DFT results

Formula & Space group & Case & Functional & Remark & Result \\
\hline
the transition state in the aqueous oxidation of the Ge-Ge bond of GeH3-GeH3 (a cluster model of germanium) by HO2⁻ & - & 3 further explicit waters, etchant at 1 mol/L, one-step oxidation; at this point: 2 Ge-O bonds form, Ge-Ge breaks, O-O breaks and H transfer & ωB97M-V/SMD//B3LYP-D4 & probably too high, as this functional overestimates saddles with a long O-O bond & WBI(Ge–Ge_leaving) 0.70; q_IAO(central Ge) 0.34 e; IAO charge on the leaving Ge 0.39 e; Ge-O Wiberg bond order (forming bond) 0.30 \\
gas-phase dissociation HfCpF2 → HfF2 + Cp & - & - & CCSD(T)//ωB97X-D3(BJ) & not checked against measurements; the spin-orbit correction may lower a closed shell slightly too much & BDE at 0 K 4.19 eV \\
wurtzite-type AlN doped with titanium on 8.33% of the cation sites and carbon on 8.33% of the anion sites & - & stress-free, one quasi-random Al44Ti4C4N44 cell, single domain & DFT-r2SCAN & not checked against measurements & piezoelectric stress constant e33 1.71 C/m2; piezoelectric stress constant e31 -0.58 C/m2; piezoelectric stress constant e15 -0.24 C/m2; piezoelectric stress constant e31,f of a clamped thin film -1.18 C/m2 \\
zinc blende gallium arsenide & F-43m, no. 216 & v_As-Si_Ga associate, net spin 1 μB at charge +1 and 0 μB at charge 0 & HISS & one charge is never the lowest (negative U); this method missed its lab check & (+/0) defect level above the top of the valence band 0.52 eV; donor ionization energy (+/0) 1.20 eV \\
monoclinic hafnium oxide & P21/c, no. 14 & v_O-v_O associate, charge -1, spin 1/2, on the O site with 4 Hf at a mean 2.20 Å and the O site with 4 Hf at a mean 2.20 Å, about Ci symmetry, nucleus: O with 3 Hf at 2.05 to 2.10 Å, 2.05 Å from the atom with the most spin, mean of 2 alike & DFT-HSE06 & - & ¹⁷O A-tensor eigenvalue of smallest magnitude -0.92 MHz; intermediate-magnitude principal value of the ¹⁷O hyperfine tensor 3.43 MHz; largest-magnitude principal value of the ¹⁷O hyperfine tensor 4.06 MHz; core spin-polarisation contribution to A_iso(¹⁷O) -0.09 MHz \\
amorphous In-Ga-O with In:Ga = 1:1 & - & In atom (bonded to 5 O; 3.45 Å from the defect) at interstitial H (charge +1; as a hydroxyl; nearest metals In at 2.7 Å, In at 2.7 Å, In at 2.9 Å, Ga at 2.9 Å and In at 3.0 Å) & LAK on r²SCAN geometries & such values missed their lab check, which had only other elements; a learned potential made the glass & C_Q(¹¹⁵In) 219 MHz \\
reaction Rh(cod)(Cp)* → Rh(cyclo[CCHCHCHCH])(cod)* + H* on Rh(111) precovered with 5.1 H per nm² & - & 1.57 nm² cell, cod: 1,5-cyclooctadiene & RPBE//rev-vdW-DF2 & the barrier may be too high, as the path starts above the reactants' lowest state & ΔETS relative to the clean surface (gas-phase reference for both) 0.07 eV \\
the gas-phase dissociative ionization e⁻ + HfF(OH)2 → Hf(OH)2 + F⁺ + 2 e⁻ & - & - & ωB97M-V//ωB97X-D3(BJ) & not checked against measurements & thermochemical threshold at 0 K 23.99 eV \\
α-alumina & - & point defect N_i, charge +1, spin 1, about C1 symmetry, nucleus: O with 4 Al at 1.87 to 1.99 Å, 2.47 Å from the atom with the most spin & r²SCAN on HSE06 geometries & a lower, rearranged state exists; the ground state is unsure; in a test radical the isotropic part was over 25% off the all-electron value & Fermi contact hyperfine coupling a_iso of ¹⁷O -9.99 MHz; anisotropic ¹⁷O hyperfine coupling constant b (A∥ = a + 2b) -4.73 MHz \\
a-In–Ga–Zn–O with cation ratio In:Ga:Zn = 4:2:3 & - & Ga atom (neighbours O at 1.79, 1.93, 1.99, 2.00 and 2.02 Å; nearest metal Ga at 2.92 Å), defect-free, quenched sample 4 & LAK ΔSCF on r²SCAN geometries & not checked against measurements; a learned potential made the glass & ΔEB(Ga 2p) with respect to the pristine-film Ga average -0.37 eV \\
amorphous InGaZnO4 (cooled at 270 K/ps) & - & O atom (bonded to 1 In and 2 Ga; 2.64 Å from the defect) at an O vacancy (charge 0; the missing O was bonded to 2 In and 1 Ga; nearest metals Ga at 1.7 Å, In at 2.0 Å, In at 2.5 Å, Zn at 2.9 Å and In at 3.0 Å) & DFT-r2SCAN & such values missed their lab check; a learned potential made the glass & nuclear quadrupole coupling constant C_Q of ¹⁷O 5.01 MHz; asymmetry parameter of the nuclear quadrupole interaction 0.42 \\
amorphous In-Zn-O with In:Zn = 1:2 & - & H atom (neighbours Zn at 1.64 Å (which has 3 O), Zn at 1.73 Å (3 O); nearest O at 2.58 and 2.68 Å) at an O vacancy holding one H (charge 0; as H on metal; the missing O was bonded to 1 In and 3 Zn; nearest metals In at 1.9 Å, Zn at 1.9 Å, In at 2.4 Å, In at 2.6 Å and Zn at 3.2 Å) & HSE06 on r²SCAN geometries & a learned potential made the glass; it may ionize in a larger cell; this form is never the stable one in HSE06 & local s spin magnetization inside the PAW sphere 0.002 electrons \\
LiPt & P-6m2, no. 187 & r2SCAN structure & LAK & - & average carrier speed at the Fermi level 9.90 ×10⁵ m/s \\
CH2CO adsorbed on Pt(111) & - & - & r²SCAN+rVV10//rev-vdW-DF2 & the same calculation in rev-vdW-DF2 missed its lab check on binding energies & adsorption free energy in the harmonic approximation at 200 °C and 10 Pa -0.79 eV; adsorption free energy in the harmonic approximation at 300 °C and 10 Pa -0.52 eV; adsorption free energy in the harmonic approximation at 400 °C and 10 Pa -0.26 eV \\
Mo atom inserted into amorphous TiO2 & - & charge +6, Fermi level at mid-gap, mean over cells' lowest sites & PBEsol on r²SCAN geometries & not checked against measurements; a learned potential made the glass & formation energy in the Mo-rich limit (bulk Mo reference) -4.65 eV; solution energy (atomic Mo reference) -11.77 eV \\
hydrogen interstitial (H_i) in amorphous Ga2O3 & - & 180-atom sample no. 1 & r²SCAN + transition-state theory & a learned potential made the glass; the activation energy is too high, to judge by measurements & common logarithm of the defect's diffusion coefficient in cm² s⁻¹, charge state +1, 100 °C -18.4; common logarithm of the defect's diffusion coefficient in cm² s⁻¹, charge state +1, 200 °C -14.6; common logarithm of the defect's diffusion coefficient in cm² s⁻¹, charge state +1, 300 °C -12.2; common logarithm of the defect's diffusion coefficient in cm² s⁻¹, charge state +1, 400 °C -10.5 \\
a-In–Ga–Zn–O with cation ratio In:Ga:Zn = 1:4:1 & - & Ga atom (bonded to 5 O; to 4 O without the defect; 3.86 Å from the defect) at interstitial H (charge +1; as a hydroxyl; nearest metals Ga at 2.3 Å, Zn at 2.5 Å, Ga at 2.5 Å, Ga at 2.5 Å and Zn at 2.8 Å) & LAK on r²SCAN geometries & such values missed their lab check; a learned potential made the glass & gallium-71 quadrupolar coupling C_Q 10.6 MHz \\
the reaction CCHCHC* → CCHCC* + H* on Mo(110) & - & - & r²SCAN+rVV10//rev-vdW-DF2 & not checked against measurements & ΔEr (each adsorbed species calculated separately) -0.05 eV \\
amorphous SiO2 & - & reaction Si-O + HCl → Si-Cl + H-O of one molecule with one Si-O bond, at one 1.62 Å bond picked for a low transition state, with the attacked Si bonded to 4 O, and the leaving O to 2 Si at an angle of 128° to the bond & transition-state theory on r²SCAN+rVV10 & not checked against measurements; a learned potential made the glass; the highest of 2 saddles; rough, as the saddle's unstable mode wasn't resolved; a higher saddle may lie on the way; no tunnelling or back reaction & log10 of the frequency factor in s⁻¹ at 900 °C, zero-point term included 10.3 \\
an adlayer of CO on N-terminated ε-TaN(10-11) & - & 1.12 nm² cell & r²SCAN+rVV10//rev-vdW-DF2 & not checked against measurements; the surface itself rearranges; at best metastable in rev-vdW-DF2; a forced packing, past saturation & average E_ads at 15.2 adsorbates/nm², negative for exothermic adsorption -0.59 eV \\
product complex (PC) for MoF6 + H2O2 → Mo(OOH)F5 + HF (protolysis, gas phase) & - & singlet & PBE0-D3(BJ)//ωB97X-D3(BJ) & not checked against measurements & relative enthalpy at 298 K (vs. separated reactants) -41.6 kJ mol⁻¹ \\
clean Ru(0001) & - & O atom (in C4H11OSi; bonded to C and Si) of reacted SiMe3(OEt) (split into C4H11OSi (on Ru) and CH3 (on Ru)), coverage 0.99 per nm² & r²SCAN on r²SCAN+rVV10 geometries & other products may be lower & initial-state Bader charge of O (no core hole) -1.37 e; Bader charge of O with the core hole (hole charge included) -0.81 e; adsorbate's uptake of Bader electrons in response to core ionisation (overstates the charge transfer) 0.68 \\
4H-SiC (P63mc) with N on 6.25% of the C sites (3.0×10²¹ cm⁻³) & - & periodic array of neutral dopants, site beside 4 Si (quasi-cubic), at the undoped r2SCAN lattice, site symmetry 3m, no spin-orbit coupling & TASK on r²SCAN geometries & the same calculation in HSE06 missed its lab check; another form is close in energy, and other methods may prefer it & c-axis electron conductivity mass of the pristine host under equivalent rigid-band n-type doping 1.26 mₑ; in-plane (⊥ c) electron optical mass for the rigid-band host at equal carrier concentration 0.376 mₑ \\
amorphous In-Zn-O with In:Zn = 1:3 & - & O atom (bonded to 1 In and 3 Zn; 3.92 Å from the defect) at interstitial H (charge -1; as H on metal; nearest metals Zn at 1.7 Å, Zn at 1.7 Å, In at 2.6 Å, Zn at 2.8 Å and Zn at 3.0 Å) & LAK on r²SCAN geometries & such values missed their lab check; a learned potential made the glass; usually not the lowest form at this charge; includes a lasting rearrangement of the glass & nuclear quadrupole coupling constant C_Q of ¹⁷O 2.81 MHz \\